| Compound | Space group | Theory | Zn–neighbour distance averaged over the 4 closest atoms [Å] | Mg–neighbour distance averaged over the 4 closest atoms [Å] |
|---|---|---|---|---|
| ordered Mg0.5Zn0.5Se | Cm | PBEsol | 2.463 | 2.553 |